Within DFT (r2SCAN), InGa3P4 (space group #156) (-3.6% biaxial strain in the (10-10) plane) (remark: without LO-TO splitting) is found to have a highest optical phonon frequency at Γ of 413 cm-1.
BaMnGa2Ge (space group #123) (+1.2% biaxial strain in the (100) plane) was studied in hybrid DFT (HSE06) (remark: without LO-TO splitting), where its highest optical phonon frequency at Γ equals 321 cm-1.
HfW (space group #227) was studied in HISS+SOC (remark: without LO-TO splitting), where its highest optical phonon frequency at Γ equals 168 cm-1.
Within rVV10, Ti2Sn3S7Se3 (space group P3m1) (remark: without LO-TO splitting) is found to have a highest optical phonon frequency at Γ of 342 cm-1.
Within DFT (PBEsol), VNi2Zn (space group #123) (remark: without LO-TO splitting) is found to have a highest optical phonon frequency at Γ of 306 cm-1.
Within r²SCAN+rVV10, TiHf3S5Se3 (space group #156) (remark: without LO-TO splitting) is found to have a highest optical phonon frequency at Γ of 334 cm-1.
LaZrTaO6 (space group #163) (on the lattice of LaTiTaO6) was studied in DFT (r2SCAN) (remark: without LO-TO splitting), where its highest optical phonon frequency at Γ equals 785 cm-1.
Ni2CuGa (space group P4/mmm) (+2.25% shear strain between [110] and [001]) was studied in DFT (PBEsol) (remark: without LO-TO splitting), where its highest optical phonon frequency at Γ equals 283 cm-1.
Within DFT (PBEsol), Hg3CdSe4 (space group #160) (on the lattice of Hg3ZnSe4) (remark: without LO-TO splitting) is found to have a highest optical phonon frequency at Γ of 199 cm-1.
Ca6MgCd3Al2 (space group #107) was studied in DFT (r2SCAN) (remark: without LO-TO splitting), where its highest optical phonon frequency at Γ equals 220 cm-1.
Within DFT (PBEsol), Ba2AuP (space group #225) (-0.75% biaxial strain in the (111) plane) (remark: without LO-TO splitting) is found to have a highest optical phonon frequency at Γ of 152 cm-1.
CoAsS (space group #31) (+3.6% shear strain between [010] and [001]) was studied in DFT (LDA) (remark: without LO-TO splitting), where its highest optical phonon frequency at Γ equals 430 cm-1.